1. tetragonal Ni2FeMn [I-4m2], (100) face, 5.3-Å-thick slab: DFT-PBE WF 4.44 eV
2. LaCoO3 [R-3c]: DFT-PBEsol electronic DOS in a window of about ±0.4 eV centered on the Fermi energy 0.614 states/eV per atom
3. monoclinic AgY2KO4 [C2/m], (010) face, 5.1-Å-thick slab: DFT-PBEsol electron affinity χ 2.04 eV
4. Al5P3As2, film with its surfaces parallel to the (100) planes, ~8 Å slab cut parallel to {110} of the cubic parent structure, with Sb occupying the outermost As sites: DFT-PBE E_vac − E_VBM 5.41 eV
5. triclinic Ga3In4As4Sb3 [P1], neutral Sb vacancy defect (Vac_Sb) (next to 4 In), 28-atom simulation cell: DFT-PBEsol average displacement of first-nearest-neighbor atoms away from the defect site -0.376 Å, maximum change in position of a host atom 0.802 Å
6. hexagonal MoW3Te8 [P-6m2], vanadium-for-W substitution (site 2 of 2), 1 in every 9 substituted: rev-vdW-DF2 lattice constant a 3.542 Å, cell length c 28.03 Å, average distance from the dopant site to its 6 nearest neighbors 2.695 Å, ΔV/V (per-atom volumes) -0.307 %
7. monoclinic AlScN2 [Cm], Sr-for-Sc substitution (Sr_Sc) (site 2 of 3), 16.7% Sr-doped: DFT-PBE net μ_spin per cell 0.997 μB, maximum spin magnetic moment on a single atom 0.269 μB
8. monoclinic Sn3Pb3S3Te2Se [Cm], neutral S vacancy defect (Vac_S) (site 2 of 2), vs. pure elements, 36 atoms/cell: r²SCAN+rVV10 (remark: doubtful: it includes the strain energy of another functional's geometry) ΔEf 2.34 eV
9. tetragonal MnMgGe [P4/nmm], (001) face, 6.4-Å-thick slab: DFT-PBEsol average nearest-neighbour interatomic distance 2.571 Å, film thickness t from the outermost nuclear positions 4.145 Å, closest atom–atom distance 2.481 Å
10. monoclinic AlGaGeO5 [Pc]: DFT-r2SCAN atomic volume 11.8 A^3/atom
11. trigonal selenium (Se) [P3121], substitutional Cl atom (Cl_Se), 3.7% Cl-doped: DFT (LDA) (remark: doubtful) net μ_spin per cell 0.000 μB, maximum spin magnetic moment on a single atom 0.000 μB
12. Mn3Se2Te [P-3m1], Cl substituting for Te, 1 in 6: DFT-PBEsol (remark: doubtful) net μ_spin per cell 0.131 μB, maximum spin magnetic moment on a single atom 3.956 μB